Computed values

Task: estimate the DFT-r2SCAN result for TaNb5As2P4 (space group Imm2, no. 44) (-3% biaxial strain in the (001) plane, other dimensions held).
Answer: ΔE vs. the undeformed cell 48.00 meV per atom and mean in-plane stress σ_∥ (positive = tensile) -16.63 GPa

Task: estimate the DFT-PBEsol result for Zn3Al2S5Se (space group R3, no. 146) (-1.5% biaxial strain in the (0001) plane, other dimensions held).
Answer: ΔE vs. the undeformed cell 3.433 meV per atom and mean in-plane stress σ_∥ (positive = tensile) -1.821 GPa

Task: estimate the r²SCAN+rVV10 result for Pb3SnO6 (space group R-3, no. 148) (-1% uniaxial strain along [11-20]).
Answer: ΔE vs. the undeformed cell 0.471 meV per atom and uniaxial stress (+ tensile, − compressive) -0.905 GPa

Task: estimate the DFT-PBEsol result for SnSiGe2 (space group P3m1) (+4.5% uniaxial strain along [1-100]).
Answer: ΔE vs. the undeformed cell 14.99 meV per atom and uniaxial stress (+ tensile, − compressive) 4.150 GPa

Task: estimate the SevenNet-l3i5 (machine-learned potential) result for V4NiPd (space group Cmmm, no. 65) (+1.5% biaxial strain in the (001) plane).
Answer: ΔE vs. the undeformed cell 2.239 meV per atom and mean in-plane stress σ_∥ (positive = tensile) 1.852 GPa

Task: estimate the DFT-PBEsol result for Ba2ZnSeO6 (space group Fm-3m, no. 225) (+2.4% biaxial strain in the (001) plane).
Answer: ΔE vs. the undeformed cell 4.344 meV per atom and mean in-plane stress σ_∥ (positive = tensile) 2.175 GPa

Q: What does DFT-r2SCAN give for B3 beryllium sulphide (-1.5% biaxial strain in the (111) plane)?
A: The ΔE vs. the undeformed cell is 5.113 meV per atom and the mean in-plane stress σ_∥ (positive = tensile) is -3.767 GPa.

Q: What does r²SCAN+D3(BJ)-ATM give for Cu2ZnI4 (space group I-42m, no. 121) (-1% uniaxial strain along [100])?
A: The ΔE vs. the undeformed cell is 0.204 meV per atom and the uniaxial stress (+ tensile, − compressive) is -0.212 GPa.

Task: estimate the r²SCAN+D3(BJ)-ATM+SOC result for Rb2AuCuSe2 (space group C2/m, no. 12) (+2% uniaxial strain along [001]).
Answer: ΔE vs. the undeformed cell 1.682 meV per atom and uniaxial stress (+ tensile, − compressive) 0.783 GPa

Q: What does r²SCAN+rVV10 give for BiSbSeTe2 (space group P2/m, no. 10) (+1.5% uniaxial strain along [010])?
A: The ΔE vs. the undeformed cell is 1.354 meV per atom and the uniaxial stress (+ tensile, − compressive) is 0.894 GPa.

Task: estimate the r²SCAN+D3(BJ)-ATM result for TiPt2S3Se3 (space group Cm, no. 8) (-2.25% biaxial strain in the (001) plane, other dimensions held).
Answer: ΔE vs. the undeformed cell 12.76 meV per atom and mean in-plane stress σ_∥ (positive = tensile) -4.570 GPa

Task: estimate the DFT-r2SCAN result for In2Si2S3O3 (space group P1, no. 1) (+2% uniaxial strain along [001]).
Answer: ΔE vs. the undeformed cell 2.068 meV per atom and uniaxial stress (+ tensile, − compressive) 1.919 GPa